Relaxed structures from a DFT study of interstitial O at the perfect screw dislocation in Ge (Fd-3m)

They can include metastable forms and reference structures, such as a clean host or a free molecule. Learned potentials proposed many of the starting structures, and made any amorphous part.

The defect in the dipole's cell (Ge576O), relaxed in r2SCAN:
577
Lattice="21.2816 -19.7002 2.0054 20.7081 19.7002 -2.014 0 0 16.0607" pbc="T T T"
Ge 30.177 10.254 -1.008
Ge 27.843 9.485 -0.78
Ge 13.886 9.351 -0.683
Ge 25.522 6.215 -0.581
Ge 13.877 6.895 -0.639
Ge 16.199 10.207 -0.557
Ge 23.177 10.296 -0.57
Ge 25.49 13.595 -0.606
Ge 18.556 6.144 -0.488
Ge 20.869 6.991 -0.489
Ge 20.861 9.451 -0.517
Ge 16.204 12.668 -0.507
Ge 23.169 12.756 -0.508
Ge 18.585 3.686 -0.361
Ge 18.515 13.513 -0.449
Ge 18.488 15.972 -0.311
Ge 20.79 16.83 -0.301
Ge 40.814 0.412 0.012
Ge 20.718 19.285 -0.046
Ge 5.838 0.474 0.088
Ge 30.047 0.566 0.24
Ge 14.111 -2.937 0.356
Ge 5.716 2.921 0.377
Ge 36.074 3.628 0.405
Ge 33.758 2.761 0.531
Ge 8.05 3.663 0.637
Ge 11.828 -6.294 0.74
Ge 11.833 -3.875 0.658
Ge 8.056 6.14 0.752
Ge 31.358 6.97 0.871
Ge 31.363 9.432 0.946
Ge 30.523 -9.585 1.055
Ge 30.553 -7.169 1.068
Ge 9.475 -6.985 1.081
Ge 10.386 6.891 1.146
Ge 10.405 9.338 1.112
Ge 29.004 6.278 1.198
Ge 32.832 -6.207 1.338
Ge 29.002 3.855 1.267
Ge 12.727 10.162 1.298
Ge 26.68 10.295 1.28
Ge 26.676 12.763 1.348
Ge 7.061 -2.772 1.438
Ge 12.753 2.796 1.41
Ge 15.056 6.104 1.416
Ge 24.356 7.026 1.438
Ge 24.351 9.484 1.419
Ge 33.007 -3.72 1.493
Ge 26.72 2.922 1.53
Ge 15.071 3.643 1.547
Ge 22.042 6.179 1.523
Ge 17.374 6.946 1.497
Ge 17.369 9.405 1.465
Ge 19.683 10.251 1.494
Ge 15.048 13.475 1.506
Ge 21.986 13.557 1.528
Ge 4.748 -3.637 1.567
Ge 22.063 3.719 1.642
Ge 19.675 12.709 1.553
Ge 35.271 -2.931 1.689
Ge 10.748 -0.566 1.666
Ge 19.757 2.866 1.679
Ge 21.951 16.013 1.678
Ge 26.629 0.447 1.799
Ge 35.006 -0.486 1.912
Ge 24.366 -0.38 1.909
Ge 19.834 0.412 1.943
Ge 17.534 -0.448 2.013
Ge 2.292 0.444 1.993
Ge 12.967 0.367 1.952
Ge 37.317 0.386 2.006
Ge 6.972 -0.338 2.119
Ge 22.276 -3.689 2.219
Ge 17.584 -2.905 2.25
Ge 24.602 -2.824 2.187
Ge 20.042 -16.833 2.277
Ge 22.348 -15.979 2.298
Ge 22.325 -13.521 2.432
Ge 19.958 -6.992 2.422
Ge 22.274 -6.144 2.43
Ge 15.279 -3.752 2.367
Ge 37.265 2.833 2.362
Ge 4.545 3.742 2.391
Ge 17.662 -12.76 2.474
Ge 24.64 -12.683 2.512
Ge 17.654 -10.298 2.522
Ge 24.643 -10.223 2.541
Ge 19.973 -9.453 2.476
Ge 15.3 -6.209 2.512
Ge 15.34 -13.603 2.566
Ge 26.993 -6.928 2.634
Ge 10.617 -2.892 2.602
Ge 12.989 -9.495 2.731
Ge 26.963 -9.386 2.694
Ge 12.989 -7.045 2.734
Ge 32.556 3.638 2.661
Ge 29.656 -3.967 2.782
Ge 9.203 3.005 2.774
Ge 32.551 6.108 2.799
Ge 30.11 0.564 2.878
Ge 29.389 -6.362 3.029
Ge 30.179 10.267 3.011
Ge 9.102 0.595 3.052
Ge 8.3 -6.127 3.16
Ge 30.209 2.979 3.186
Ge 11.566 6.082 3.222
Ge 34.027 -7.086 3.325
Ge 8.311 -3.653 3.281
Ge 11.56 3.62 3.336
Ge 27.85 7.021 3.268
Ge 27.848 9.482 3.263
Ge 25.528 6.203 3.431
Ge 13.885 6.917 3.394
Ge 13.885 9.38 3.354
Ge 23.171 10.293 3.441
Ge 25.485 13.584 3.398
Ge 31.802 -2.991 3.507
Ge 25.546 3.741 3.533
Ge 18.546 6.137 3.525
Ge 20.861 6.986 3.521
Ge 20.855 9.445 3.496
Ge 16.205 10.21 3.468
Ge 16.201 12.668 3.523
Ge 23.166 12.751 3.504
Ge 3.545 -2.831 3.638
Ge 16.258 2.821 3.61
Ge 18.569 3.678 3.648
Ge 18.51 13.521 3.578
Ge 36.369 -3.768 3.69
Ge 38.648 -2.905 3.748
Ge 27.977 -0.389 3.729
Ge 23.238 2.899 3.662
Ge 18.5 15.981 3.738
Ge 20.795 16.837 3.735
Ge 23.289 0.443 3.92
Ge 3.377 -0.387 3.991
Ge 21.004 -0.415 3.971
Ge 38.546 -0.447 3.959
Ge 16.297 0.375 3.965
Ge 33.965 0.352 4.041
Ge 40.843 0.412 4.003
Ge 20.697 19.29 4.004
Ge 13.979 -0.486 4.086
Ge 5.635 0.463 4.071
Ge 21.094 -2.871 4.2
Ge 23.523 -16.803 4.279
Ge 18.869 -16.018 4.322
Ge 18.778 -3.727 4.257
Ge 25.791 -3.652 4.281
Ge 28.142 -2.843 4.327
Ge 31.752 -0.615 4.303
Ge 18.792 -6.184 4.421
Ge 14.097 -2.935 4.366
Ge 5.713 2.926 4.396
Ge 36.071 3.644 4.433
Ge 18.84 -13.559 4.461
Ge 25.81 -13.502 4.524
Ge 21.156 -12.714 4.45
Ge 21.149 -10.253 4.487
Ge 16.485 -9.486 4.545
Ge 23.469 -9.413 4.53
Ge 16.478 -7.026 4.505
Ge 23.462 -6.951 4.464
Ge 14.171 -12.786 4.623
Ge 25.785 -6.112 4.568
Ge 11.769 -3.687 4.631
Ge 33.754 2.789 4.574
Ge 28.133 -12.696 4.71
Ge 14.169 -10.33 4.687
Ge 28.141 -10.24 4.733
Ge 11.781 -6.166 4.74
Ge 7.993 3.858 4.696
Ge 8.007 6.277 4.785
Ge 31.362 6.951 4.873
Ge 31.36 9.418 4.954
Ge 30.494 -9.548 5.071
Ge 30.528 -7.117 5.082
Ge 9.467 -6.967 5.106
Ge 10.389 9.382 5.127
Ge 29.047 6.146 5.22
Ge 10.37 6.932 5.157
Ge 32.866 -6.34 5.325
Ge 29.054 3.664 5.31
Ge 12.713 10.188 5.344
Ge 26.662 10.319 5.29
Ge 7.07 -2.812 5.42
Ge 15.057 6.086 5.436
Ge 24.346 7.027 5.436
Ge 24.345 9.484 5.425
Ge 26.66 12.775 5.365
Ge 32.935 -3.92 5.457
Ge 12.763 2.758 5.468
Ge 26.722 2.902 5.532
Ge 22.034 6.18 5.53
Ge 17.374 6.938 5.517
Ge 17.371 9.4 5.487
Ge 19.687 10.249 5.511
Ge 15.031 13.48 5.531
Ge 21.994 13.562 5.543
Ge 4.753 -3.655 5.57
Ge 15.08 3.62 5.571
Ge 22.052 3.722 5.641
Ge 19.68 12.71 5.569
Ge 35.179 -2.949 5.688
Ge 9.068 0.552 5.694
Ge 19.747 2.865 5.681
Ge 21.968 16.021 5.7
Ge 26.845 0.44 5.774
Ge 24.514 -0.386 5.925
Ge 19.803 0.409 5.915
Ge 17.523 -0.454 5.967
Ge 35.192 -0.479 5.96
Ge 6.852 -0.384 5.984
Ge 37.448 0.38 6.029
Ge 12.847 0.324 6.122
Ge 2.289 0.445 6.065
Ge 22.263 -3.686 6.244
Ge 17.573 -2.91 6.228
Ge 24.589 -2.835 6.24
Ge 20.052 -16.835 6.29
Ge 22.357 -15.986 6.311
Ge 22.332 -13.527 6.447
Ge 19.964 -6.99 6.44
Ge 22.282 -6.144 6.443
Ge 15.273 -3.761 6.368
Ge 37.282 2.825 6.368
Ge 4.544 3.748 6.405
Ge 17.662 -12.752 6.493
Ge 24.647 -12.685 6.528
Ge 17.656 -10.292 6.539
Ge 19.975 -9.449 6.494
Ge 15.3 -6.218 6.515
Ge 15.343 -13.594 6.595
Ge 24.639 -10.226 6.558
Ge 26.961 -6.948 6.633
Ge 29.294 -3.672 6.6
Ge 9.204 2.874 6.642
Ge 12.982 -9.496 6.712
Ge 26.966 -9.414 6.707
Ge 12.979 -7.036 6.695
Ge 32.515 3.639 6.702
Ge 10.618 -3.022 6.765
Ge 32.529 6.114 6.822
Ge 29.286 -6.141 6.911
Ge 31.725 -0.624 6.952
Ge 30.176 10.254 7.019
Ge 10.721 -0.615 7.058
Ge 8.279 -6.124 7.184
Ge 11.534 6.105 7.233
Ge 27.84 7.032 7.226
Ge 27.842 9.482 7.244
Ge 8.272 -3.655 7.328
Ge 31.627 -3.031 7.294
Ge 30.202 2.879 7.348
Ge 11.514 3.63 7.324
Ge 33.999 -7.057 7.392
Ge 25.52 6.213 7.42
Ge 13.875 6.896 7.403
Ge 13.882 9.353 7.364
Ge 25.493 13.596 7.424
Ge 25.523 3.76 7.515
Ge 18.559 6.141 7.541
Ge 20.871 6.99 7.536
Ge 20.864 9.449 7.512
Ge 16.196 10.206 7.484
Ge 23.179 10.298 7.454
Ge 16.194 12.668 7.537
Ge 23.172 12.757 7.52
Ge 16.28 2.825 7.635
Ge 18.506 13.514 7.591
Ge 36.303 -3.763 7.694
Ge 3.571 -2.832 7.65
Ge 23.219 2.904 7.656
Ge 18.584 3.684 7.664
Ge 18.477 15.973 7.745
Ge 20.783 16.831 7.745
Ge 38.598 -2.906 7.772
Ge 20.955 -0.414 7.947
Ge 27.846 -0.37 7.933
Ge 33.846 0.321 7.903
Ge 23.252 0.446 7.865
Ge 38.53 -0.45 8.03
Ge 3.521 -0.383 8.016
Ge 16.439 0.379 7.969
Ge 40.812 0.412 8.049
Ge 20.717 19.287 7.991
Ge 14.185 -0.478 8.063
Ge 5.839 0.481 8.121
Ge 21.02 -2.872 8.185
Ge 23.519 -16.797 8.307
Ge 18.877 -16.015 8.333
Ge 18.726 -3.727 8.253
Ge 25.739 -3.657 8.334
Ge 30.062 0.557 8.291
Ge 18.78 -6.185 8.432
Ge 14.105 -2.941 8.374
Ge 5.718 2.931 8.41
Ge 36.073 3.627 8.434
Ge 18.845 -13.558 8.473
Ge 21.159 -12.714 8.462
Ge 21.148 -10.256 8.502
Ge 23.465 -9.413 8.548
Ge 16.466 -7.03 8.52
Ge 23.453 -6.954 8.484
Ge 28.061 -2.802 8.494
Ge 25.814 -13.493 8.551
Ge 14.153 -12.773 8.641
Ge 16.476 -9.488 8.561
Ge 25.772 -6.115 8.585
Ge 33.758 2.761 8.555
Ge 14.149 -10.305 8.7
Ge 11.83 -3.877 8.681
Ge 8.051 3.68 8.669
Ge 28.127 -12.657 8.779
Ge 28.131 -10.203 8.778
Ge 11.827 -6.296 8.768
Ge 8.052 6.161 8.781
Ge 31.355 6.975 8.898
Ge 30.465 -9.428 9.049
Ge 30.456 -6.954 9.024
Ge 31.362 9.435 8.974
Ge 9.474 -6.985 9.109
Ge 10.348 9.468 9.129
Ge 29 6.286 9.224
Ge 10.357 6.982 9.168
Ge 32.778 -6.168 9.333
Ge 28.986 3.867 9.287
Ge 12.7 10.201 9.319
Ge 26.683 10.294 9.306
Ge 12.76 2.787 9.441
Ge 15.062 6.101 9.449
Ge 24.354 7.032 9.445
Ge 24.353 9.486 9.437
Ge 26.68 12.762 9.376
Ge 32.741 -3.689 9.466
Ge 7.068 -2.77 9.469
Ge 26.678 2.991 9.523
Ge 22.043 6.179 9.545
Ge 17.379 6.942 9.528
Ge 17.374 9.401 9.496
Ge 19.688 10.248 9.523
Ge 15.008 13.492 9.531
Ge 4.757 -3.636 9.599
Ge 15.076 3.64 9.58
Ge 19.678 12.706 9.582
Ge 21.99 13.553 9.558
Ge 35.084 -2.936 9.685
Ge 10.753 -0.568 9.697
Ge 19.754 2.864 9.701
Ge 22.059 3.72 9.657
Ge 21.961 16.01 9.708
Ge 26.56 0.551 9.768
Ge 34.97 -0.485 9.944
Ge 24.329 -0.371 9.926
Ge 17.526 -0.452 10.033
Ge 2.292 0.448 10.027
Ge 12.973 0.361 9.985
Ge 19.822 0.41 9.958
Ge 37.293 0.378 10.039
Ge 6.976 -0.336 10.148
Ge 22.143 -3.7 10.225
Ge 24.413 -2.832 10.19
Ge 20.043 -16.833 10.311
Ge 22.349 -15.976 10.332
Ge 17.568 -2.909 10.254
Ge 15.27 -3.756 10.382
Ge 37.255 2.828 10.392
Ge 4.549 3.753 10.424
Ge 22.325 -13.518 10.465
Ge 17.659 -12.763 10.505
Ge 24.64 -12.675 10.546
Ge 19.967 -9.459 10.508
Ge 19.951 -7 10.453
Ge 15.299 -6.212 10.538
Ge 22.264 -6.152 10.459
Ge 15.338 -13.605 10.597
Ge 17.649 -10.302 10.553
Ge 24.638 -10.214 10.578
Ge 10.626 -2.894 10.633
Ge 26.954 -9.366 10.735
Ge 26.953 -6.906 10.66
Ge 29.25 -3.613 10.705
Ge 32.541 3.644 10.684
Ge 12.988 -9.495 10.759
Ge 12.989 -7.045 10.762
Ge 9.205 3.008 10.799
Ge 32.546 6.113 10.826
Ge 30.072 0.592 10.938
Ge 29.272 -6.082 10.964
Ge 30.18 10.27 11.041
Ge 9.106 0.598 11.077
Ge 8.303 -6.127 11.189
Ge 30.187 3.002 11.212
Ge 11.56 6.104 11.22
Ge 33.975 -7.044 11.34
Ge 8.318 -3.653 11.311
Ge 11.56 3.635 11.349
Ge 27.848 7.029 11.296
Ge 27.85 9.488 11.293
Ge 13.881 6.93 11.412
Ge 13.875 9.397 11.368
Ge 25.489 13.581 11.426
Ge 31.551 -2.907 11.502
Ge 25.512 3.802 11.534
Ge 25.513 6.245 11.451
Ge 20.867 6.982 11.55
Ge 20.861 9.441 11.524
Ge 16.2 10.215 11.488
Ge 23.178 10.283 11.47
Ge 16.189 12.675 11.536
Ge 23.171 12.743 11.532
Ge 16.266 2.817 11.641
Ge 18.552 6.133 11.555
Ge 18.503 13.521 11.597
Ge 36.244 -3.75 11.697
Ge 3.553 -2.831 11.668
Ge 27.834 -0.195 11.699
Ge 23.22 2.918 11.685
Ge 18.577 3.673 11.679
Ge 18.482 15.981 11.735
Ge 20.784 16.833 11.748
Ge 38.565 -2.906 11.77
Ge 23.249 0.464 11.931
Ge 3.382 -0.387 12.021
Ge 20.973 -0.409 11.992
Ge 38.528 -0.447 11.99
Ge 16.304 0.37 11.996
Ge 40.832 0.409 12.034
Ge 20.696 19.286 12.028
Ge 13.988 -0.493 12.117
Ge 33.93 0.365 12.073
Ge 5.639 0.464 12.099
Ge 25.506 -3.646 12.247
Ge 20.999 -2.867 12.213
Ge 27.68 -2.595 12.199
Ge 23.526 -16.798 12.312
Ge 18.715 -3.73 12.279
Ge 18.862 -16.023 12.353
Ge 14.11 -2.94 12.398
Ge 31.708 -0.58 12.379
Ge 5.716 2.927 12.424
Ge 18.835 -13.563 12.492
Ge 21.152 -12.716 12.482
Ge 21.143 -10.255 12.521
Ge 16.472 -7.03 12.535
Ge 23.455 -6.949 12.508
Ge 18.783 -6.186 12.451
Ge 36.063 3.645 12.461
Ge 25.815 -13.488 12.558
Ge 16.48 -9.488 12.576
Ge 23.462 -9.41 12.569
Ge 25.772 -6.088 12.611
Ge 33.742 2.801 12.599
Ge 14.167 -12.786 12.652
Ge 28.138 -12.671 12.744
Ge 14.165 -10.33 12.717
Ge 11.779 -3.687 12.663
Ge 7.996 3.86 12.721
Ge 28.141 -10.209 12.764
Ge 11.784 -6.165 12.771
Ge 8.011 6.279 12.807
Ge 31.363 6.958 12.904
Ge 31.361 9.423 12.985
Ge 30.442 -9.363 13.094
Ge 9.47 -6.964 13.136
Ge 30.44 -6.858 13.126
Ge 10.371 6.95 13.148
Ge 10.386 9.406 13.101
Ge 29.042 3.686 13.342
Ge 29.047 6.163 13.254
Ge 26.664 10.32 13.324
Ge 32.833 -6.297 13.355
Ge 7.077 -2.813 13.45
Ge 12.71 10.201 13.358
Ge 26.661 12.775 13.397
Ge 32.744 -3.885 13.481
Ge 12.767 2.755 13.483
Ge 26.674 3.03 13.541
Ge 15.057 6.088 13.455
Ge 17.375 6.938 13.542
Ge 24.348 7.026 13.483
Ge 17.37 9.401 13.506
Ge 24.347 9.483 13.465
Ge 19.688 10.247 13.535
Ge 15.034 13.486 13.548
Ge 4.761 -3.658 13.598
Ge 15.083 3.621 13.595
Ge 22.035 6.184 13.566
Ge 19.68 12.708 13.588
Ge 21.995 13.555 13.567
Ge 35.053 -2.931 13.712
Ge 9.072 0.552 13.717
Ge 26.74 0.616 13.749
Ge 19.75 2.867 13.719
Ge 22.054 3.727 13.681
Ge 21.965 16.016 13.714
O 28.345 -2.883 13.838
Ge 24.461 -0.353 13.934
Ge 17.526 -0.453 14.006
Ge 35.164 -0.467 13.989
Ge 6.857 -0.385 14.012
Ge 19.806 0.411 13.958
Ge 12.852 0.321 14.147
Ge 2.289 0.441 14.091
Ge 37.43 0.379 14.058
Ge 24.394 -2.813 14.227
Ge 20.048 -16.836 14.32
Ge 22.356 -15.984 14.342
Ge 22.129 -3.683 14.256
Ge 17.575 -2.907 14.282
Ge 15.275 -3.76 14.413
Ge 37.274 2.825 14.397
Ge 4.542 3.741 14.433
Ge 22.336 -13.522 14.478
Ge 17.658 -12.753 14.524
Ge 19.967 -9.451 14.526
Ge 19.953 -6.992 14.473
Ge 15.301 -6.216 14.548
Ge 22.264 -6.138 14.478
Ge 15.34 -13.593 14.624
Ge 24.653 -12.673 14.561
Ge 17.65 -10.294 14.57
Ge 24.653 -10.209 14.594
Ge 12.983 -9.493 14.744
Ge 26.986 -9.385 14.745
Ge 12.98 -7.034 14.728
Ge 27.005 -6.904 14.699
Ge 9.205 2.872 14.666
Ge 32.519 3.643 14.732
Ge 10.626 -3.021 14.798
Ge 32.531 6.117 14.852
Ge 31.714 -0.65 15.028
Ge 10.723 -0.613 15.085
Ge 8.281 -6.123 15.216
Ge 29.335 -6.123 15.224
Ge 11.54 6.096 15.233
Ge 11.518 3.626 15.333
Ge 27.84 7.034 15.266
Ge 34 -7.043 15.412
Ge 8.277 -3.654 15.361
Ge 30.206 2.889 15.372
Ge 27.809 -2.589 15.538
Ge 31.764 -3.033 15.559
Ge 25.531 3.761 15.595
Ge 36.305 -3.755 15.673
Ge 3.569 -2.836 15.671
Ge 16.28 2.828 15.667
Ge 23.223 2.912 15.703
Ge 38.603 -2.903 15.769
Ge 27.783 -0.185 15.819
Ge 33.84 0.321 15.947
Ge 23.262 0.455 15.914
Ge 3.52 -0.388 16.042
Ge 20.966 -0.41 15.994
Ge 16.443 0.382 16.007
Ge 14.187 -0.474 16.098
Ge 38.533 -0.45 16.05
Ge 25.668 -3.634 16.194
Ge 23.517 -16.802 16.335
Ge 18.738 -3.72 16.317
Ge 21.037 -2.864 16.268
Ge 18.872 -16.016 16.362
Ge 29.621 -3.889 16.351
Ge 18.844 -13.558 16.502
Ge 21.159 -12.712 16.491
Ge 21.151 -10.252 16.531
Ge 23.459 -6.941 16.519
Ge 18.779 -6.18 16.468
Ge 25.814 -13.502 16.579
Ge 16.476 -9.485 16.594
Ge 23.469 -9.404 16.577
Ge 16.465 -7.026 16.554
Ge 25.778 -6.088 16.613
Ge 14.154 -12.77 16.672
Ge 14.15 -10.302 16.732
Ge 28.128 -12.676 16.807
Ge 28.15 -10.226 16.809
